Simulation summary

α-aluminium oxide (space group R-3c), Hf-Y pair (Hf<sub>Al</sub>–Y<sub>Al</sub>), defect charge of -1 by r2SCAN (remark: such values missed their lab check, which had only other elements) → initial-state Al 2p binding-energy shift from the perfect crystal (one atom 2.3 Å from the defect's centre) -1.00 eV, initial-state Al 2p binding-energy shift from the perfect crystal (one atom 2.4 Å from the defect's centre) -0.30 eV, initial-state Al 2p binding-energy shift from the perfect crystal (one atom 2.6 Å from the defect's centre) -0.40 eV
wurtzite aluminum nitride, Be-Ti pair (Be<sub>Al</sub>–Ti<sub>Al</sub>), defect charge of 0 by r2SCAN (remark: such values missed their lab check, which had only other elements) → initial-state Al 2p binding-energy shift from the perfect crystal (mean over 2 atoms 2.7 Å from the defect's centre) 0.02 eV, initial-state Al 2p binding-energy shift from the perfect crystal (one atom 3.7 Å from the defect's centre) -0.05 eV, initial-state Al 2p binding-energy shift from the perfect crystal (one atom 4.0 Å from the defect's centre) -0.18 eV, initial-state Al 2p binding-energy shift from the perfect crystal (mean over 2 atoms 4.3 Å from the defect's centre) -0.19 eV, initial-state Al 2p binding-energy shift from the perfect crystal (mean over 2 atoms 4.5 Å from the defect's centre) 0.23 eV
rhombohedral perovskite lanthanum aluminum oxide, vacancy-H pair (Va<sub>O</sub>–H<sub>i</sub>), defect charge of +1 by r2SCAN (remark: such values missed their lab check, which had only other elements; the H fills the vacancy) → initial-state Al 2p binding-energy shift from the perfect crystal (mean over 2 atoms 2.0 Å from the defect's centre) 0.24 eV, initial-state La 3d binding-energy shift from the perfect crystal (one atom 2.6 Å from the defect's centre) 0.22 eV, initial-state La 3d binding-energy shift from the perfect crystal (mean over 2 atoms 2.7 Å from the defect's centre) 0.09 eV, initial-state La 3d binding-energy shift from the perfect crystal (one atom 2.9 Å from the defect's centre) 0.04 eV